DFT results

When the reaction Ti(CH3)2Cp2* → Ti(CH3)Cp2* + CH3* on Al-terminated Al3Ti(110) is calculated with rev-vdW-DF2 (remark: this method missed its lab check; it probably has a faster way to split; an earlier saddle may be higher), the forward barrier Ea,fwd, referenced to the adsorbed reactant is 0.26 eV and the energy of the activated complex relative to the reactant in the gas phase is -0.39 eV.

When the reaction [C2H6N]* + Mo(C6H6)2 → [C2H6N]Mo(C6H6)* + C6H6 at a full inhibitor layer of bis(dimethylamino)dimethylsilane (bound by SiMe2(NMe2)2 → SiC4H12N* + C2H6N*; 1.1 per nm²) on pristine TiN(100) (10 Pa gas pressure, 1.78 nm² cell) is calculated with transition-state theory on optB88-vdW//r²SCAN+rVV10 (remark: not checked against measurements; a structure isn't fully relaxed; from a constrained structure, not a true saddle; its electronic state is in doubt; other bonds change too; the true top may be higher; with estimated vibrations), the log10 of the net rate per site in s⁻¹ at 150 °C, for this reaction in the absence of competing ones is -14.6, the log10 of the net rate per site in s⁻¹ at 250 °C, for this reaction in the absence of competing ones is -11.8 and the log10 of the net rate per site in s⁻¹ at 350 °C, for this reaction in the absence of competing ones is -9.8.

When the gas-phase unimolecular decomposition of the CH2OH cation to the CH2 cation and neutral OH (parent molecule: hydroxymethyl radical) is calculated with ωB97M-V//ωB97X-D3(BJ) (remark: not checked against measurements), the 0 K dissociation energy is 7.36 eV.

When PbPdCa in P-62m, #189 (at the r2SCAN equilibrium geometry) is calculated with PBEsol, the ⟨vF⟩ is 5.43 ×10⁵ m/s.

When In_Al in Al3Ta(110) (Al termination, depth 4.0 Å) is calculated with rev-vdW-DF2 (remark: this method missed its lab check on pure metals), the substitution energy of In for Al (In referenced to gas-phase InH3 minus 3/2 H2, Al to solid Al) is -0.86 eV.

We ran binary-encounter-Bethe (BEB) theory on Hartree-Fock orbitals with an ωB97M-V threshold on gaseous GeCl2(CO) (name: carbonyldichlorogermanium) (remark: not checked against measurements) and found that its peak total electron-impact ionisation cross-section is 12.0 Å² and its electron energy at which the ionization cross section peaks is 71 eV.

When a free-standing (110) slab of monoclinic (P21/c) ZrO2 with 8 cation layers (after adsorption of 3 NH3 per 39 Å² on each of the two surfaces) is calculated with r²SCAN+rVV10 (remark: not checked against measurements), the γ_surf (mean of both faces, relative to the crystal and free NH3 at 0 K) is 0.3 J/m^2, the E_rel w.r.t. monoclinic P21/c bulk and NH3(g) at 0 K is 101.5 meV per cation and the adsorption energy per NH3 relative to the bare film (negative if favorable) is -1.102 eV.

We ran r²SCAN+rVV10 on an O atom (in C8H8O2Ru; bonded to C; accepting an H bond from O; one of 2 alike) of the adsorbed product of the step Ru(chd)(CO)3 → Ru(chd)(CO)2* + CO (chd = 1,3-cyclohexadiene) on α-cristobalite SiO2(101) with 4.9 single silanols per nm² (coverage 0.61 per nm²) (remark: the product may have lower forms) and found that its internuclear distance of the oxygen-carbon bond is 1.16 Å, its length of the hydrogen bond accepted from oxygen, measured between H and the acceptor is 2.11 Å and its height h above the top non-H atom of the adsorbate-free slab is 0.9 Å.

We ran r2SCAN on an oxygen–tin defect pair (O_{i}–Sn_{Hf}) in m-HfO2 (charge 0, at a 3-fold site of O, C1 symmetry, local vibrational mode: the only one, mainly a stretch of O-O) (remark: its lab check passed, but had no case like this) and found that its harmonic ¹⁶O → ¹⁸O isotope shift for the defect O atom is -25.7 cm-1 and its change in harmonic vibrational wavenumber when one ¹⁶O located 1.48 Å from the defect's oxygen is replaced by ¹⁸O is -24.8 cm-1.

When a Zn atom (bonded to 4 O; 2.41 Å from the defect) at an O vacancy holding two H (charge +2; as one H on metal and a hydroxyl; the missing O was bonded to 1 In, 1 Ga and 1 Zn; nearest metals Ga at 2.1 Å, Zn at 2.5 Å, In at 2.7 Å, Zn at 3.3 Å and Ga at 3.5 Å) in amorphous indium gallium zinc oxide with an atomic ratio of In:Ga:Zn = 1:3:6 is calculated with LAK on r²SCAN geometries (remark: such values missed their lab check; a learned potential made the glass; the sign means little, as η is near 1), the ⁶⁷Zn C_Q is 19.8 MHz.

When F_O in amorphous In-Ga-Zn-O (In:Ga:Zn = 5:1:6) (O site, original bond lengths 1.90 Å (Ga), 1.97 Å (Zn), 2.11 Å (In), 2.12 Å (Zn)) is calculated with r2SCAN (remark: a learned potential made the glass; not checked against measurements; one site in one model; in a larger cell the conduction band may take its electrons; includes a lasting rearrangement of the glass), the transition level ε(+/-) measured down from the CBM is -1.35 eV.

When the gas-phase reaction [GaCl2(SMe)]2 → 2 GaCl2(SMe) is calculated with r²SCAN-D4//PBE0-D3(BJ) (remark: not checked against measurements), the dissociation enthalpy ΔH at 298 K is 159.0 kJ mol⁻¹.

We ran transition-state theory on HSE06-D3(BJ)//r²SCAN+rVV10 with a CCSD(T) cluster correction on the etch step H2O2(g) → H2O (near the surface, with no covalent bond to it) + O (on the site's own Si and its neighbour Si), with the surface's Si-Si (the named bond) parted (the first reaction of H2O2 near the Si-Si chain bond of (*Si)(*SiH)SiF2; once the site has reacted with 1 HF) on Si(110) with a monolayer of H (one on each outermost Si atom) (simulation cell of 1.25 nm²) (remark: r2SCAN+rVV10 missed its lab check on barriers; another bond may react more easily) and found that its log10 of the rate of passage through the TS in s⁻¹ per free site from the gas-phase reactant at 1 Torr and 25 °C is -5.5, its log10 of the rate of passage through the TS in s⁻¹ per free site from the gas-phase reactant at 1 Torr and 250 °C is -2.4, its log10 of the rate of passage through the TS in s⁻¹ per free site from the gas-phase reactant at 1 Torr and 600 °C is -0.6, its base-10 logarithm of the first-order rate constant in s⁻¹ for reaction of the adsorbed reactant at 25 °C is 0.5, its base-10 logarithm of the first-order rate constant in s⁻¹ for reaction of the adsorbed reactant at 250 °C is 5.2 and its base-10 logarithm of the first-order rate constant in s⁻¹ for reaction of the adsorbed reactant at 600 °C is 7.7.

When the reaction AlH3(N(CH3)3)* → AlH2(N(CH3)3)* + H* on Al/Ni-terminated NiAl(110) precovered with 6.4 Cl per nm² (in-plane cell area 0.94 nm²) is calculated with harmonic transition-state theory on rev-vdW-DF2 (remark: this method missed its lab check on clean surfaces' barriers; the layer rearranges into a higher form than its reference, and a lower one may exist; the search may have missed a lower arrangement of the layer; may be too fast, as any rise to the separated fragments isn't counted), the log10 kf(200 °C) in s⁻¹ is 11.1, the log10 kf(300 °C) in s⁻¹ is 11.5, the log10 kf(400 °C) in s⁻¹ is 11.8 and the log10 of the reactive uptake coefficient at 300 °C, excluding site blocking by the layer is 0.0.

We ran r²SCAN+rVV10 on TaF5 adsorbate on a clean CoSi2(111) substrate ending in a Si/Co/Si trilayer (molecular adsorption, coverage 0.91 nm⁻²) (remark: not checked against measurements; partly dissociated, with a bond stretched by over 18%; counts from the monomer, though the vapour can be largely dimers) and found that its energy of adsorption, negative when adsorption is favorable is -1.60 eV.

When the first intermediate formed when HF2⁻ cleaves the Si-N bond of Si(NH2)(OH)2-N(SiH3)2 (a silicon nitride model cluster) in water (3 further explicit waters, etchant at 1 mol/L, associative path; at this point: adduct) is calculated with ωB97M-V/SMD//B3LYP-D4, the Wiberg bond index (WBI) for the Si-N bond to the departing group is 0.70, the intrinsic atomic orbital (IAO) charge on the Si center is 1.84 e, the IAO charge q(N) of the leaving atom is -1.34 e and the Wiberg bond index of the newly formed Si–F bond is 0.49.

When the reaction Ru(tmm)(CO)3 → Ru(tmm)(CO)2* + CO (Ru(tmm)(CO)3 = tricarbonyl(trimethylenemethane)ruthenium) at a full inhibitor layer of bis(dimethylamino)dimethylsilane (bound by SiMe2(NMe2)2 + H* → SiC4H12N* + C2H7N; 3.1 per nm²) on amorphous Ta2O5 with 4.7 OH per nm² (1.27 nm² cell, gas at 10 Pa) is calculated with transition-state theory on optB88-vdW//r²SCAN+rVV10 (remark: not checked against measurements; from a constrained structure, not a true saddle; one patch of a glass that a learned potential made; the slab has a lower form; with estimated vibrations), the log10(k/s⁻¹) from the adsorbed state at 250 °C is -29.2.

When a surface N atom (bonded to 3 Si; 2.8 Å below the surface's top heavy atom; one of 6 alike) of amorphous Si2N2O with 1.7 NH2, 3.4 OH and 3.4 NH per nm² is calculated with r²SCAN ΔSCF on r²SCAN+rVV10 geometries (remark: its lab check passed, but had no case like this; one small patch, and a learned potential made the glass; the surface is metastable, as it has a lower form), the N 1s core-electron binding energy (CEBE) relative to vacuum after calibration to a single measured line is 402.23 eV, the ΔBE(N 1s) vs. the substrate peak is 0.03 eV, the initial-state contribution to the substrate-referenced nitrogen 1s binding-energy shift is 0.02 eV and the final-state contribution to the N 1s core-level shift relative to the substrate peak is 0.01 eV.

We ran HSE06 on r²SCAN+rVV10 geometries on wurtzite-type ZnO ((0001)-oriented film at +3% epitaxial strain, biaxial, uniform switching through the hexagonal layered (h-BN-type) phase) (remark: not checked against measurements) and found that its energy barrier for polarization reversal is 149.5 meV per formula unit.

When Be-substituted rocksalt MgO (2 Be_Mg per 16-f.u. cell) (one quasi-random cell, (111) film clamped to the lattice of VN, space group P1, pseudocubic axes a ≤ b ≤ c, single domain at 0 K and fixed strain) is calculated with r²SCAN+rVV10 with PBEsol's Born charges and ε∞ (remark: this method missed its lab check; r2SCAN+rVV10 misses the rise in permittivity seen in real (Be,Mg)O films), the average static dielectric constant is 9.50, the through-thickness static relative permittivity is 9.23, the total (electronic + ionic) dielectric constant along a is 9.20, the static dielectric constant along b is 9.32 and the static k value in the c direction is 9.97.

We ran RPBE on N on Ge's site next to Si on Ge's site in diamond-cubic Ge in Fd-3m (at the measured lattice, charge +1, C3v symmetry, local vibrational mode: the 2nd highest of 4, shared by the defect's N and Si, 2-fold degenerate) and found that its harmonic frequency calculated in the 64-atom host supercell with one k-point is 393 cm-1.

When the reaction Ru(tmm)(CO)3 → Ru(CO)3* + tmm* (Ru(tmm)(CO)3 = tricarbonyl(trimethylenemethane)ruthenium) at a full inhibitor layer of aniline (bound by aniline → C6H6N* + ½ H2; 5.4 per nm²), less one molecule per cell, on Cu(111) (clean surface) (A = 1.48 nm² per cell) is calculated with optB88-vdW//r²SCAN+rVV10 (remark: not checked against measurements), the ΔE, separated reactants → adsorbed products is 1.54 eV.

We ran B2GP-PLYP-D3(BJ)//ωB97X-D3(BJ) on the gas-phase dissociative ionization e⁻ + Zr(OiPr)2 → Zr(OiPr) + OiPr⁺ (rearranged) + 2 e⁻ (remark: not checked against measurements; a ground state's spin is unsure; spin-contaminated) and found that its thermodynamic energy threshold E_thr at 0 K is 10.66 eV.

When an O atom (bonded to 3 In and 1 Zn; 2.63 Å from the defect) at an O vacancy holding one H (charge +1; as H on metal; the missing O was bonded to 4 In; nearest metals In at 2.1 Å, In at 2.2 Å, In at 2.2 Å, In at 2.4 Å and Zn at 3.5 Å) in amorphous In-Zn-O with In:Zn = 1:1 is calculated with HSE06 on r²SCAN geometries (remark: such values missed their lab check; a learned potential made the glass; the sign means little, as η is near 1), the C_Q (e²qQ/h) of ¹⁷O is 2.83 MHz.

We ran collision-limit rate theory on ωB97M-V//ωB97X-D3(BJ) on the gas-phase ligand-exchange reaction HfF4 + Al(CH3)2Cl → HfClF3 + Al(CH3)2F (remark: not checked against measurements; no saddle was found, and the real rate may be far lower; the pair may be trapped as a complex) and found that its log₁₀ of the upper-bound fraction of reactive collisions at 100 °C (infinite-pressure limit) is -0.1, its log₁₀ of the upper-bound fraction of reactive collisions at 200 °C (infinite-pressure limit) is -0.1, its log₁₀ of the upper-bound fraction of reactive collisions at 300 °C (infinite-pressure limit) is -0.1 and its log₁₀ of the upper-bound fraction of reactive collisions at 400 °C (infinite-pressure limit) is -0.1.

When the gas-phase reaction GeH3(CF3) → GeH2(CF3) + H is calculated with r²SCAN-D4//PBE0-D3(BJ), the reaction enthalpy for bond cleavage at 298 K is 346.3 kJ mol⁻¹.

When CH3NCH2* → CH3NCH* + H* on the Si/Ti-terminated C54-TiSi2(131) surface (lattice parameters a < b < c) is calculated with r²SCAN+rVV10//rev-vdW-DF2 (remark: not checked against measurements), the reaction energy with each species adsorbed separately is 0.14 eV.

We ran ωB97M-V/SMD//B3LYP-D4 with no outer waters on [Ni(C2H4N4)(OH)(H2O)4]⁺ in aqueous solution (octahedral, triplet, ligand bound by 1 ring N, protonated at ring N; ligand, in any protonation state: 3-amino-1,2,4-triazole) and found that its Ni–N(ring) Wiberg bond index is 0.23, its WBO(Ni–OH) is 0.27, its minimum Ni–water Wiberg bond order is 0.13 and its greatest Ni–Ow Wiberg index among the water ligands is 0.15.

When the aqueous deprotonation reaction [Co(H3SiO4)(H2O)5]⁺ → [Co(H3SiO4)(OH)(H2O)4] + H⁺ (ligand, in any protonation state: silicate) is calculated with r²SCAN-D4/SMD//B3LYP-D4 with no outer waters and a literature proton hydration energy (remark: the same calculation in ωB97M-V/SMD missed its lab check; the method's mean absolute error on like measurements is 4.0 log units), the pKa value at 25 °C is 9.3.

We ran ωB97M-V//ωB97X-D3(BJ) on the gas-phase dissociation SiH2(OEt)2⁺ → SiH(OEt)2 + H⁺ (remark: not checked against measurements) and found that its 0 K dissociation energy is 7.90 eV.

When Y5Ge4 in Cmce, #64 (r2SCAN-optimized geometry with lattice parameters b < c < a) is calculated with PBEsol + Boltzmann transport with a constant mean free path (remark: the same calculation in r2SCAN missed its lab check; so anisotropic that a polycrystal's value can lie far from the mean), the Hall carrier density at 295 K from the absolute value of the average Hall coefficient is 0.531 ×10²² cm⁻³ and the ratio of Hall mobility to mean free path (in nm) at 295 K is 3.51 cm² V⁻¹ s⁻¹.

When an In atom (bonded to 6 O at 2.11 to 2.24 Å) in amorphous In2O3 (undefected host, quenched structure no. 3) is calculated with HSE06 on r²SCAN geometries (remark: such values missed their lab check, which had only other elements; a learned potential made the glass), the ¹¹⁵In quadrupole coupling C_Q (eQV_zz/h) is 110 MHz.